Simulation summary

Formula  Symmetry  Theory  Remark  Mixing enthalpy with respect to Pmma NbRh and Pmma NbCo [meV per atom]
RhCo₃Nb₄  Fmm2, #42  HSE06  doubtful: it includes the strain energy of another functional's geometry  30.05